* PbGe7 in #146: DFT-HSE06 (remark: doubtful: it includes the strain energy of another functional's geometry) E_form 0.24 eV per atom
* 1T-MoTe2 in P-3m1: DFT (LDA) average DOS within approximately ±0.2 eV of the Fermi level 0.407 states/eV per atom, mean carrier speed at the Fermi energy 3.213 10⁵ m/s
* Rb2Pt in #225: PET-MAD-S 1.6+D3(BJ) (machine-learned potential) E_form 0.02 eV per atom
* AgTlSe2 in #12: DFT-HSE06 average DOS within approximately ±0.4 eV of the Fermi level 0.409 states/eV per atom
* NbSnS2Se2 in #187, at 2 GPa: HSE06+D3(BJ) theoretical energy gap 0.00 eV
* Ba3SrTa2O9 in #164, (10-10) biaxial strain, ε = +2.4%: HISS theoretical minimum direct energy gap 5.798 eV, E_strain 10.07 meV/atom, average in-plane stress (tensile positive) 4.221 GPa
* MnSnF6 in #148: DFT (LDA) (remark: not the ground state; doubtful: it includes the strain energy of another functional's geometry) E_form -2.54 eV per atom
* Y2Ru2Zn in Immm, +3.6% shear strain between [010] and [100]: r2SCAN-L average DOS within approximately ±0.2 eV of the Fermi level 0.855 states/eV per atom
* Mn2Ge in #194, +1% (0001) biaxial strain, out-of-plane dimension fixed: r2SCAN+SOC net spin moment 2.19 μB/atom
* Zr3RhGa3Ge2 in #189: DFT-HSE06 (remark: doubtful: it includes the strain energy of another functional's geometry) E_form -0.75 eV per atom
* PdCoO2 delafossite: PBEsol+DMFT largest long-lived d-shell local moment in the paramagnetic state 0.054 Bohr magnetons, largest unscreened (instantaneous) d-shell local moment 1.033 Bohr magnetons, ratio of the quasiparticle effective mass to the band mass 1.228
* Na3TaSeS3 in #8: DFT-PBEsol bulk modulus K 23 GPa